Calculated properties

We ran HISS on the B-for-Si substitution at an undercoordinated Si site (three Si–N back bonds, one dangling bond) near the interface in SiO2-capped Si3N4 (6.8 angstroms inside the Si3N4 (amorphous) from interface 1) (remark: one site in one model; a metastable level in HSE06; the same calculation in HSE06 missed its lab check) and found that its E_t − E_v (0/-1), a-Si3N4 is 4.07 eV and its E_t − E_v (-1/-2), a-Si3N4 is 3.20 eV.